Computed values

formula & symmetry & system & method & a-axis length [Å] & c lattice constant [Å] & mean nearest-neighbor distance d$_{NN}$ of the dopant site [Å] & volume change per atom [%] \\
\hline
Rb$_2$ScAgF$_6$ & No. 139 & oxygen-for-fluorine substitution, 1 in 18 & r2SCAN & 6.155 & 8.833 & 1.958 & -2.578 \\